First-principles data

NbMoAl<sub>6</sub> (space group No. 123) by DFT-LDA -> N(E) within ~0.2 eV of E<sub>F</sub> 0.511 states/eV per atom
Hg<sub>2</sub>C (space group No. 225) by DFT-LDA -> N(E) within ~0.2 eV of E<sub>F</sub> 0.347 states/eV per atom, average band velocity magnitude at E<sub>F</sub> 4.617 10⁵ m/s
TaTi<sub>2</sub>Si<sub>2</sub>C<sub>5</sub> (space group No. 156) by AM05 -> N(E) within ~0.2 eV of E<sub>F</sub> 0.370 states/eV per atom
Pd<sub>6</sub>Si (space group No. 123), at a pressure of 2 GPa by OFR2 -> N(E) within ~0.2 eV of E<sub>F</sub> 0.574 states/eV per atom
WRu<sub>3</sub> (space group No. 44), uniaxial [001] strain of -3% by r2SCAN meta-GGA -> N(E) within ~0.2 eV of E<sub>F</sub> 0.772 states/eV per atom, average band velocity magnitude at E<sub>F</sub> 4.948 10⁵ m/s, E<sub>strain</sub> 18.89 meV/atom, σ (uniaxial, tension positive) -14.17 GPa
beta-WC by SCAN -> N(E) within ~0.2 eV of E<sub>F</sub> 0.515 states/eV per atom, average band velocity magnitude at E<sub>F</sub> 7.691 10⁵ m/s, energy relative to the WC-type phase 529.6 meV/atom
MnNi6Al (space group P4/mmm) by r2SCAN meta-GGA -> N(E) within ~0.2 eV of E<sub>F</sub> 0.549 states/eV per atom, spin polarization near E<sub>F</sub> -24.62 %, largest local magnetic moment (spin contribution) 3.620 μB
AuPSe<sub>2</sub> (space group No. 6), at the lattice parameters of AuPS<sub>2</sub> by rev-vdW-DF2 -> N(E) within ~0.2 eV of E<sub>F</sub> 0.340 states/eV per atom, average band velocity magnitude at E<sub>F</sub> 3.989 10⁵ m/s
ScHf<sub>5</sub> (space group No. 8), at a pressure of 1 GPa by HSE06 hybrid DFT -> N(E) within ~0.2 eV of E<sub>F</sub> 0.502 states/eV per atom
Co<sub>2</sub>PdFe<sub>4</sub> (space group No. 107), (110) biaxial strain, ε = -1.6% by HSE06 hybrid DFT -> N(E) within ~0.2 eV of E<sub>F</sub> 0.312 states/eV per atom, spin polarization near E<sub>F</sub> -35.91 %, largest local magnetic moment (spin contribution) 3.308 μB
CuS (space group No. 12) by WC -> N(E) within ~0.2 eV of E<sub>F</sub> 0.356 states/eV per atom, average band velocity magnitude at E<sub>F</sub> 4.902 10⁵ m/s
Ir<sub>3</sub>PtAg (space group No. 160), at a pressure of 2.5 GPa by DFT (PBEsol) -> N(E) within ~0.2 eV of E<sub>F</sub> 1.132 states/eV per atom
Rh by DFT-LDA -> N(E) within ~0.2 eV of E<sub>F</sub> 1.259 states/eV per atom, average band velocity magnitude at E<sub>F</sub> 6.331 10⁵ m/s, Hill shear modulus 186.1 GPa, isotropic Young's modulus in the Voigt–Reuss–Hill (VRH) scheme 470.4 GPa, elastic stiffness coefficient c<sub>11</sub> 515.0 GPa, elastic stiffness coefficient c<sub>12</sub> 240.3 GPa; vs observed: shear modulus 153 GPa, Young's modulus 386 GPa (fcc), C11 413 GPa (single crystal), C12 194 GPa (fcc, 300 K)
rock-salt PuSb, (001) biaxial strain, ε = +2.25% by PBEsol+SOC -> N(E) within ~0.2 eV of E<sub>F</sub> 3.540 states/eV per atom, largest local magnetic moment (spin contribution) 4.656 μB, magnitude of the largest atomic orbital magnetic moment 3.035 μB; vs observed: unstrained PuSb (NaCl type, Fm-3m): ordered moment 0.75 μB (for Pu, ferromagnetic phase)
BaSrRhSn (space group No. 160) by r2SCAN meta-GGA -> N(E) within ~0.2 eV of E<sub>F</sub> 0.993 states/eV per atom, average band velocity magnitude at E<sub>F</sub> 2.980 10⁵ m/s
Ta5NbC3 (space group P31m) by DFT-LDA -> N(E) within ~0.2 eV of E<sub>F</sub> 0.270 states/eV per atom
Lu4CuIn3 (space group P4/mmm) by SG4 -> N(E) within ~0.2 eV of E<sub>F</sub> 0.681 states/eV per atom
Sr<sub>2</sub>NiO<sub>2</sub>ClI (space group No. 107) by OFR2 -> N(E) within ~0.2 eV of E<sub>F</sub> 0.306 states/eV per atom, spin polarization near E<sub>F</sub> -65.08 %, largest local magnetic moment (spin contribution) 0.984 μB
L12 Pt<sub>3</sub>In (space group No. 221), uniaxial [110] strain of +1.6% by OFR2 -> N(E) within ~0.2 eV of E<sub>F</sub> 0.744 states/eV per atom, average band velocity magnitude at E<sub>F</sub> 4.009 10⁵ m/s, E<sub>strain</sub> 2.318 meV/atom, σ (uniaxial, tension positive) 2.793 GPa
PdNb<sub>2</sub>Se<sub>6</sub> (space group No. 12), (100) biaxial strain, ε = -1.5% by vdW-DF-cx -> N(E) within ~0.2 eV of E<sub>F</sub> 0.527 states/eV per atom
TaRh<sub>3</sub>B (space group No. 221), at the lattice parameters of HfRh<sub>3</sub>B by rSCAN -> N(E) within ~0.2 eV of E<sub>F</sub> 1.328 states/eV per atom
CuAlTe<sub>2</sub> (space group No. 160) by GAM -> N(E) within ~0.2 eV of E<sub>F</sub> 0.089 states/eV per atom
Zr<sub>3</sub>CrAl<sub>2</sub>C<sub>2</sub> (space group No. 156) by DFT (PBEsol) -> N(E) within ~0.2 eV of E<sub>F</sub> 0.473 states/eV per atom, spin polarization near E<sub>F</sub> 3.36 %, largest local magnetic moment (spin contribution) 1.144 μB
ScV<sub>2</sub>Si<sub>4</sub> (space group No. 139), at a pressure of 8 GPa by r2SCAN meta-GGA -> N(E) within ~0.2 eV of E<sub>F</sub> 0.587 states/eV per atom
HgZnSeTe (space group Pmn21) by DFT (PBEsol) -> N(E) within ~0.2 eV of E<sub>F</sub> 0.020 states/eV per atom
La<sub>2</sub>VAlO<sub>6</sub> (space group No. 123) by mTASK -> N(E) within ~0.2 eV of E<sub>F</sub> 0.111 states/eV per atom, spin polarization near E<sub>F</sub> 100 %, largest local magnetic moment (spin contribution) 1.911 μB
Zr<sub>4</sub>TiMg<sub>5</sub> (space group No. 123) by AM05 -> N(E) within ~0.2 eV of E<sub>F</sub> 0.701 states/eV per atom
Hf5Mn4Cu (space group P4/mmm), -2.4% uniaxial strain along [110] by r2SCAN meta-GGA -> N(E) within ~0.2 eV of E<sub>F</sub> 0.855 states/eV per atom, spin polarization near E<sub>F</sub> -48.00 %, largest local magnetic moment (spin contribution) 1.394 μB
PtPd<sub>5</sub> (space group No. 12) by DFT (PBEsol) -> N(E) within ~0.2 eV of E<sub>F</sub> 2.062 states/eV per atom
Y<sub>2</sub>WMoGe<sub>2</sub>C (space group No. 8), uniaxial [001] strain of +1.5% by MGGAC (remark: doubtful: the average over energy may be far from the value at the Fermi level itself, and can even change the other way) -> N(E) within ~0.2 eV of E<sub>F</sub> 0.254 states/eV per atom
MoRu2Al6 (space group Fmmm), +1% biaxial strain in the (001) plane by vdW-DF3-opt1 -> N(E) within ~0.2 eV of E<sub>F</sub> 0.708 states/eV per atom
Ca2YTe3 (space group P-3m1) by r2SCAN meta-GGA -> N(E) within ~0.2 eV of E<sub>F</sub> 0.281 states/eV per atom, Hill shear modulus 29.37 GPa, isotropic Young's modulus in the Voigt–Reuss–Hill (VRH) scheme 73.02 GPa, elastic stiffness coefficient c<sub>11</sub> 84.54 GPa, elastic stiffness coefficient c<sub>12</sub> 23.85 GPa, elastic stiffness coefficient c<sub>13</sub> 33.49 GPa